The reaction O-[C3H9Si]* + Hf(OiPr)4 → O-Hf(OiPr)3* + [C3H9Si]OiPr (Hf(OiPr)4 = tetraisopropoxohafnium) at a full inhibitor layer of (dimethylamino)trimethylsilane (bound by SiMe3(NMe2) + H* → SiC3H9* + C2H7N; 2.5 per nm²) on amorphous HfO2 with 6.7×10¹⁴ OH/cm² (in-plane cell area 1.19 nm²) was studied in HSE06-D3(BJ)//r2SCAN+rVV10 (remark: not checked against measurements; one patch of a glass that a learned potential made), where its ΔETS (vs. separated reactants) equals 0.19 eV, its energy change of reaction from isolated reactants to adsorbed products equals -0.82 eV and its ΔE_rxn (separated reactants → separated products) equals -0.56 eV.
Within transition-state theory on rev-vdW-DF2//r2SCAN+rVV10, the reaction Ru(tmm)(CO)3 → Ru(tmm)(CO)2* + CO* (Ru(tmm)(CO)3 = tricarbonyl(trimethylenemethane)ruthenium) at a full inhibitor layer of pentanenitrile (bound by BuCN → C5H8N* + ½ H2; 2.8 per nm²) on clean (100) surface of TiN (1.78 nm² supercell, gas pressure 10 Pa) (remark: not checked against measurements; from a constrained structure, not a true saddle; its electronic state is in doubt; with estimated vibrations) is found to have an Arrhenius activation energy for reaction from the adsorbed state (250 °C) of 1.50 eV, a lg(k/s⁻¹) for the reaction starting from the adsorbed state, 250 °C of -1.4 and a base-10 logarithm of the per-site forward rate in s⁻¹ at 250 °C, assuming no reverse reaction of -9.9.
Within rev-vdW-DF2//r2SCAN+rVV10, the reaction [C6H5O]* + MoCl5 → Cl* + [C6H5O]MoCl4 at a full inhibitor layer of phenol (bound by phenol + OH* → C6H5O* + H2O; 4.1 per nm²), less one molecule per cell, on amorphous SiO2 with 4.1 OH per nm² (1.45 nm² cell) (remark: not checked against measurements; one patch of a glass that a learned potential made; the slab has a lower form) is found to have an energy change of reaction from isolated reactants to adsorbed products of -0.48 eV and a ΔE_rxn (separated reactants → separated products) of 0.37 eV.